crystal & case & functional & minimum bond length from adsorbed-species nitrogen to surface silicon [Å] & intramolecular C–N bond length of the adsorbed species [Å] & intramolecular N–Si bond length of the adsorbed species [Å] & max. Si-H bond length (adsorbate) [Å] \\
\hline
SiH3N(CH3)2 adsorbed on Si-terminated TaSi2(10-12) precovered with 11.8 Si per nm² & 1.53 nm² cell & rev-vdW-DF2 & 1.99 & 1.50 & 1.84 & 1.49 \\